crystal  space group  functional  calculated bandgap energy [eV]
tetragonal ZnSeO4  I41/a  PBE0  5.03